| crystal | symmetry | theory | result |
|---|---|---|---|
| SrMoN3 | #1 | r2SCAN | electron effective mass at 18° from the normal to the bc plane 0.59 m0; effective electron mass at 10° to the [1−1−1] direction 1.2 m0; effective electron mass at 12° to the [01−1] direction 22 m0 |
| IrCu4Zn3 | Immm | r2SCAN | mean atomic volume 13 Å³/atom |
| PrTe2Se | #63 | r2SCAN+rVV10 | elastic constant C11 117 GPa; elastic constant C12 10.0 GPa; elastic constant C13 73.9 GPa; elastic constant C22 60.3 GPa; elastic constant C23 10.4 GPa; elastic constant C33 116 GPa |
| RhTi6S12 | #12 | r2SCAN | unscreened Drude ħω_p 1.77 eV; minimum unscreened plasma energy over polarizations 1.44 eV; lowest volume plasmon energy Ep 7.86 eV; percentage of solar radiation absorbed by an opaque slab 60 %; T_lum (film thickness 10 nm) 41 %; hyperbolic bandwidth 0.00 eV |